DFT results

Within the RPA on a reaction (on r²SCAN's orbitals), Y5Ir3 [P63/mcm] is found to have a ΔE(RPA) for releasing Y(s) of 0.28 eV per Y atom.